Computed values

When a neutral Mg-on-Pt antisite (site 3 of 5) in Mg3ScPt12 (space group P4/mmm) (32-atom cell) is calculated with HSE06 hybrid DFT, the near-Fermi-level density of states (DOS, window half-width ≈ 0.4 eV) is 0.562 states/eV per atom.
We ran HSE06 hybrid DFT on ZnBeMg4S4Se2 (space group Amm2) and found that its electron band mass is 0.35 m_0.
We ran r2SCAN+SOC on Ti-site Ru (Ru_Ti) in GaTi2C MAX phase (sublattice concentration 1/16) and found that its near-Fermi-level density of states (DOS, window half-width ≈ 0.4 eV) is 0.420 states/eV per atom.
When Ga-site In (In_Ga) (next to 2 As and 2 Se) in Ga3AgAs2Se2 (space group P-4m2) (sublattice concentration 1/12) is calculated with PBEsol0, the theoretical widest DOS gap near the Fermi level EF is 1.448 eV and the theoretical gap between the highest occupied and lowest unoccupied levels is 1.448 eV.
We ran r2SCAN+SOC on a neutral Ge vacancy (site 2 of 2) in Si2CGe (space group Pmc21) (32-atom cell, from the pure elements) (remark: doubtful: it includes the strain energy of another functional's geometry) and found that its ΔEf is 0.79 eV.
When the (11-20) surface plane of Al2C (space group P-3m1) (thickness t = 4.6 Å) is calculated with r2SCAN meta-GGA, the near-Fermi-level density of states (DOS, window half-width ≈ 0.2 eV) is 0.365 states/eV per atom.
We ran r2SCAN+SOC on Ga3NbZr4 (space group I4/mcm) and found that its near-Fermi-level density of states (DOS, window half-width ≈ 0.4 eV) is 0.916 states/eV per atom.
When the (110) surface plane of CsCl-type CoSc (thickness t = 13.0 Å) is calculated with r2SCAN meta-GGA, the surface formation energy is 1.83 J/m2.
When a neutral Ga vacancy (site 5 of 5) in InGa5AlSb7 (space group Cm) (28-atom cell) is calculated with HSE06 hybrid DFT, the theoretical widest DOS gap near the Fermi level EF is 0.273 eV and the theoretical gap between the highest occupied and lowest unoccupied levels is 0.000 eV.
When Co2RuW (space group P4/mmm) is calculated with TM, the near-Fermi-level density of states (DOS, window half-width ≈ 0.4 eV) is 0.810 states/eV per atom.
We ran DFT (PBEsol) on Rh-site Co (Co_Rh) (12-fold site) in Rh9Sc2La (space group C2/m) (sublattice concentration 1/27) and found that its near-Fermi-level density of states (DOS, window half-width ≈ 0.4 eV) is 1.024 states/eV per atom, its spin polarization P close to the Fermi level is -5.70 %, its total spin moment ms of the cell is 1.677 Bohr magnetons and its maximum local spin moment is 1.321 Bohr magnetons.
When RuHfPb2O6 (space group I4/m) is calculated with HSE06 hybrid DFT, the theoretical electronic band gap is 0.00 eV.
We ran DFT (PBEsol) on MgZnGe3O8 (space group Cm) and found that its GH is 60.05 GPa, its Young's modulus (Voigt–Reuss–Hill average) is 159.6 GPa and its Poisson's ratio (Voigt–Reuss–Hill average) is 0.329.
We ran HSE06 hybrid DFT on Nb-site Sc (Sc_Nb) in BiPd9Nb2 (space group P4/mmm) (sublattice concentration 1/4) and found that its energy of substitution is -2.62 eV.
We ran MACE-MPA-0 (machine-learned potential) on GaMnTiC (space group P6_3mc) and found that its lowest ω_opt(Γ) (< 0 if imaginary) is 75.27 cm⁻¹.
When the (001) surface plane of AlAu2 (space group I4_1/amd) (thickness t = 11.4 Å) is calculated with r2SCAN meta-GGA (remark: doubtful), the surface formation energy is 0.62 J/m2.
We ran r2SCAN meta-GGA on Mn substituting for Fe (site 2 of 5) in Fe5Co3B8 (space group Pmm2) (10% Mn) and found that its near-Fermi-level density of states (DOS, window half-width ≈ 0.4 eV) is 0.523 states/eV per atom, its spin polarization P close to the Fermi level is -21.53 %, its total spin moment ms of the cell is 13.23 Bohr magnetons and its maximum local spin moment is 2.248 Bohr magnetons.
We ran BEEF-vdW on the (100) surface plane of AlCuNb (space group I4mm) (thickness t = 4.3 Å) (remark: doubtful: it includes the strain energy of another functional's geometry) and found that its surface formation energy is 2.09 J/m2.
When Al3Cu4Ir3 (space group P-1) is calculated with optB88-vdW, the near-Fermi-level density of states (DOS, window half-width ≈ 0.4 eV) is 0.474 states/eV per atom.
We ran r2SCAN meta-GGA on AlCoMn2Sc2 (space group C2/m) and found that its near-Fermi-level density of states (DOS, window half-width ≈ 0.4 eV) is 0.909 states/eV per atom, its spin polarization P close to the Fermi level is -16.68 % and its maximum local spin moment is 2.100 Bohr magnetons.
When BaPd3Ga4 (space group P4/mmm) is calculated with HISS, the near-Fermi-level density of states (DOS, window half-width ≈ 0.4 eV) is 0.341 states/eV per atom.
When MnLiNaIBr3 (space group P1) is calculated with vdW-DF-C09 (remark: doubtful: it includes the strain energy of another functional's geometry), the formation energy from the elements is -1.38 eV atom⁻¹.
When TiZrHf2N4 (space group R-3m) is calculated with HSE06 hybrid DFT, the near-Fermi-level density of states (DOS, window half-width ≈ 0.2 eV) is 0.269 states/eV per atom.
When Zn-site Hg (Hg_Zn) in ZnCu6 (space group R-3) (sublattice concentration 1/4) is calculated with r2SCAN meta-GGA, the near-Fermi-level density of states (DOS, window half-width ≈ 0.4 eV) is 0.289 states/eV per atom.
When Mo3Pd13 (space group Amm2) is calculated with r2SCAN meta-GGA, the near-Fermi-level density of states (DOS, window half-width ≈ 0.4 eV) is 0.848 states/eV per atom.
We ran TPSS on Cl-site I (I_Cl) in SrHOCl (space group P6_3mc) (sublattice concentration 1/8) (remark: doubtful: it includes the strain energy of another functional's geometry) and found that its energy of substitution is 1.26 eV.
We ran r2SCAN meta-GGA on Cu-site Ag (Ag_Cu) (site 1 of 2) in Cu3Sr (space group R-3m) (sublattice concentration 1/24) and found that its near-Fermi-level density of states (DOS, window half-width ≈ 0.4 eV) is 0.368 states/eV per atom.
We ran HSE06 hybrid DFT on neutral Sn on the Si site (Sn_Si) (next to 3 Si and 1 Sn) in ordered Si2.5Sn1.5C (space group Cm) (30 atoms per supercell) and found that its near-Fermi-level density of states (DOS, window half-width ≈ 0.4 eV) is 0.139 states/eV per atom.
When a (10-10)-oriented slab of GaFe3 (approximately 13 Å thick, with Ti on the outermost Fe sites) is calculated with BEEF-vdW (remark: doubtful), the E_vac − EF is 4.36 eV.
We ran vdW-DF2 on the (110) surface of TiAuCuIn (space group F-43m) (9.0 Å film) (remark: doubtful: it includes the strain energy of another functional's geometry) and found that its surface formation energy is 0.73 J/m2.
When Zn5ZrMg4 (space group P4/mmm) is calculated with DFT (PBEsol) (remark: without LO-TO splitting), the highest phonon wavenumber at q = 0 (without LO–TO splitting) is 245 cm⁻¹.
When P-site Al (Al_P) (site 1 of 5) in BeP2 (space group C2/c) (sublattice concentration 1/16) is calculated with MACE-MPA-0 (machine-learned potential), the energy of substitution is 1.24 eV.